GAM run on Cs5AgO2Te (space group P4/mmm) finished: mean electron mass = 0.47 m_e